{"compound": "BiO2", "space_group": "C2/c", "system": "at 600 K", "method": "r²SCAN", "cubic forces at classical thermal displacements percent of harmonic": 21, "four phonon percent of heat carrying phonons scattering": 17, "tunnelling percent of conductivity": 17}
{"compound": "monoclinic strontium cobalt iridium oxide Sr3CoIrO6", "space_group": "C2/c, No. 15", "method": "r²SCAN+U and HSE06", "strongest infrared line [cm-1]": 571, "strongest infrared line's intensity [km/mol]": 866, "total infrared intensity [km/mol]": 6480, "highest polar longitudinal frequency [cm-1]": 660}
{"compound": "La2Pt2O5", "space_group": "P42/m", "method": "r²SCAN", "cohesive energy with spin-orbit coupling [eV/atom]": 5.95}
{"compound": "tetragonal In2SiTe", "space_group": "I-42d, No. 122", "system": "at a temperature of 300 K", "method": "r²SCAN+rVV10", "lattice thermal conductivity within one 100 nm grain (a) [W/(m K)]": 3.3, "lattice thermal conductivity within one 100 nm grain (b) [W/(m K)]": 3.3, "lattice thermal conductivity within one 100 nm grain (c) [W/(m K)]": 2.5}